{"formula": "half-Heusler GaLiSi(331)", "xc": "r2SCAN+rVV10", "remark": "may be polar", "specific surface energy [J m⁻²]": 1.0}
{"formula": "magnesium gold protactinium oxide (Mg2Au3PaO6)", "sg": "C2/m", "case": "gap: HSE06, wavelength: 589, thickness: 500", "xc": "r2SCAN with independent particles and HSE06's gap, at long wavelengths", "independent-particle refractive index in the long-wavelength limit": 2.37, "static birefringence Δn (IPA)": 0.178}
{"formula": "Ca3NCl3", "sg": "Pm-3m", "xc": "r2SCAN+rVV10", "atomic volume [Å3/atom]": 22}
{"formula": "AuBa2O2I", "sg": "I4/mmm", "xc": "r2SCAN+rVV10", "density ρ [g/cc]": 7.11, "energy of cohesion [eV per atom]": 4.64}
{"formula": "wurtzite ZnS", "sg": "P63mc", "xc": "r2SCAN", "density ρ [g/cc]": 4.13, "decomposition energy ΔE_d (compound minus competing phases) [meV atom⁻¹]": -244, "energy of cohesion [eV per atom]": 3.19, "measured": "density = 4.09 g/cm³ (wurtzite 2H, X-ray density); ZnS (phase not stated): cohesive energy = 3.16 eV per atom"}
{"formula": "KHg2-type Al2Sr(011)", "xc": "PBE", "specific surface energy [J m⁻²]": 0.6}
{"formula": "aluminum-doped 4H-SiC with a doping concentration of 10^18.5 cm⁻³, grown at 2030 °C, an anion share of 1 and a hydrogen pressure of 10^−1 bar", "xc": "VASP (PBEsol with hybrid band edges)", "remark": "hydrogen from H2 or its compound with the anion, whichever gives it the lower chemical potential", "log10 of the p-type carrier density in 1/cm³": 16.24, "log10(compensating charge concentration [cm^-3])": 14.78, "supersaturation of the dopant [eV]": -1.27}
{"formula": "CuAu-ordered copper indium telluride", "sg": "P-4m2", "xc": "r2SCAN+rVV10", "density ρ [g/cc]": 6.03, "decomposition energy ΔE_d (compound minus competing phases) [meV atom⁻¹]": -24, "energy of cohesion [eV per atom]": 3.28, "measured": "CuInTe2 (I-42d): cohesive energy = 2.78 eV per atom (mass spectrometry); CuInTe2 (chalcopyrite, I-42d): density = 6.1 g/cm³"}
{"formula": "cobalt gold oxide (CoAuO2)", "sg": "P63/mmc", "case": "(10-10) surface plane, against: TiO2", "xc": "band alignment (HSE06, as a correction to r2SCAN)", "HSE06 electron barrier height Φ_e from rutile-phase TiO2 [eV]": 0.70, "hole barrier height from rutile TiO2 (HSE06) [eV]": -2.62, "lowest energy barrier for charge injection from rutile-phase TiO2 with the HSE06 hybrid functional [eV]": -2.62}
{"formula": "AlP (thickness 1 um, dopant conc. 1E+15 cm-3)", "xc": "VASP (mBJ)", "remark": "an upper limit", "decimal logarithm of the current density due to tunnelling at breakdown [A/cm²]": -20}
{"formula": "Cu-In compound CuIn", "sg": "C2/m", "xc": "r2SCAN", "computed energy gap [eV]": 0.0}
{"formula": "BaTa2O11As2", "sg": "R-3m", "xc": "DD-r2SCANH with spin-orbit coupling", "computed energy gap [eV]": 5.7}
{"formula": "GaAs, doped with 10^18.3 cm⁻³ Zn, grown at 720 °C with anion share 0.75 and 10^−1 bar of hydrogen, annealed at 550 °C", "xc": "VASP (PBEsol)", "log10 of the p-type carrier density in 1/cm³": 18.30, "thermal ionisation energy of the acceptor [eV]": 0.0212, "log10(compensating charge concentration [cm^-3])": 14.55, "supersaturation of the dopant [eV]": -0.980}
{"formula": "WAl12", "sg": "Im-3", "case": "(111) surface", "xc": "r2SCAN", "specific surface energy [J m⁻²]": 1.3}
{"formula": "Ge, doped with 10^19.1 cm⁻³ Ga, grown at 900 °C", "xc": "VASP (PBEsol with hybrid band edges)", "remark": "in holes, at the solubility limit", "log10 of the doping limit in cm⁻³": 20.67}
{"formula": "ThClF3", "sg": "Pnma", "xc": "r2SCAN+rVV10", "density ρ [g/cc]": 6.64, "energy of cohesion [eV per atom]": 6.08}